Computed values

Within PBE0-D3(BJ)//ωB97X-D3(BJ), the gas-phase electron-impact dissociative ionization e + CrOBr2 → CrOBr⁺ + Br + 2e (remark: not checked against measurements; a ground state's spin is unsure) is found to have a thermochemical threshold at 0 K of 12.13 eV.

Within ωB97M-V//ωB97X-D3(BJ), the TaCl2I + Cl⁻ channel of DEA to gaseous TaCl3I (remark: not checked against measurements; a ground state's spin is unsure) is found to have a thermochemical threshold at 0 K of 0.84 eV.

the gas-phase dissociative ionization e⁻ + SnMe2Et → SnMeEt⁺ + CH3 + 2 e⁻ was studied in CCSD(T)//ωB97X-D3(BJ) (remark: not checked against measurements), where its thermochemical threshold at 0 K equals 9.26 eV.

the gas-phase dissociative electron attachment e⁻ + AcOMe → OAc + CH3⁻ (parent molecule: methyl acetate) was studied in PBE0-D3(BJ)//ωB97X-D3(BJ) (remark: not checked against measurements), where its thermochemical threshold at 0 K equals 3.61 eV.

Within r2SCAN-D4//ωB97X-D3(BJ), the gas-phase electron-impact dissociative ionization e + GeH2 → GeH⁺ + H + 2e (remark: not checked against measurements) is found to have a thermochemical threshold at 0 K of 10.84 eV.

the reaction RhBr(CO)3(g) + e⁻ → Rh(CO)3⁻(g) + Br(g) was studied in CCSD(T)//ωB97X-D3(BJ) (remark: not checked against measurements), where its thermochemical threshold at 0 K equals 0.88 eV.

the gas-phase ion-pair formation e⁻ + AsH2(OtBu) → AsH(OtBu)⁺ + H⁻ + e⁻ was studied in ωB97M-V//ωB97X-D3(BJ) (remark: not checked against measurements), where its thermochemical threshold at 0 K equals 9.62 eV.

Within r2SCAN-D4//ωB97X-D3(BJ), the gas-phase dissociative electron attachment e⁻ + ZnEt(NCO) → Zn(NCO) + C2H5⁻ (remark: not checked against measurements) is found to have a thermochemical threshold at 0 K of 3.28 eV.

Within PBE0-D3(BJ)//ωB97X-D3(BJ), the gas-phase dissociative electron attachment e⁻ + PCl2(OtBu) → PCl(OtBu) + Cl⁻ (remark: not checked against measurements) is found to have a thermochemical threshold at 0 K of -0.09 eV.

the gas-phase dissociative ionization e⁻ + MnMe(CO) → Mn(CO) + CH3⁺ + 2 e⁻ was studied in CCSD(T)//ωB97X-D3(BJ) (remark: not checked against measurements; spin-contaminated; a structure keeps a stray imaginary mode; a ligand is only loosely held, with no true bond), where its thermochemical threshold at 0 K equals 11.66 eV.

Within r2SCAN-D4//ωB97X-D3(BJ), the gas-phase dissociative electron attachment e⁻ + SeMe(SMe) → SeMe + SMe⁻ (remark: not checked against measurements) is found to have a thermochemical threshold at 0 K of 0.64 eV.

Within ωB97M-V//ωB97X-D3(BJ), the reaction SiHF2Cl(g) + e⁻ → SiHF2⁻(g) + Cl(g) (remark: not checked against measurements) is found to have a thermochemical threshold at 0 K of 3.25 eV.

Within CCSD(T)//ωB97X-D3(BJ), the gas-phase DEA pathway of InH(NH3) with InH⁻ as the ionic fragment and NH3 as the neutral fragment (remark: not checked against measurements) is found to have a thermochemical threshold at 0 K of 0.05 eV.

Within B2GP-PLYP-D3(BJ)//ωB97X-D3(BJ), the gas-phase dissociative ionization e⁻ + AlH(OtBu) → Al(OtBu)⁺ + H + 2 e⁻ (remark: not checked against measurements) is found to have a thermochemical threshold at 0 K of 9.78 eV.

Within r2SCAN-D4//ωB97X-D3(BJ), the gas-phase dissociative ionization e⁻ + InMe(SH) → InMe + SH⁺ + 2 e⁻ (remark: not checked against measurements) is found to have a thermochemical threshold at 0 K of 12.36 eV.

the gas-phase DEA pathway of Al(OH)3 with Al(OH)2⁻ as the ionic fragment and OH as the neutral fragment was studied in ωB97M-V//ωB97X-D3(BJ) (remark: not checked against measurements), where its thermochemical threshold at 0 K equals 4.06 eV.